* near-interface Si dangling bond backed by three Si, Al2O3 on Si(001), 0.9 Å into the Si from interface 1, the upper (001) face of Si against Al2O3, total charge 0, reaction: Si-H + NH3 → Si-NH2 + H2: HISS + transition-state theory with a kT/h prefactor (remark: one path at one site in one model; an end point may not be fully relaxed; more than one step, with one saddle converged; not checked against measurements) base-10 logarithm of the reverse rate constant (s⁻¹) including zero-point energy at 125 °C -7.4, base-10 logarithm of the reverse rate constant (s⁻¹) including zero-point energy at 400 °C 1.1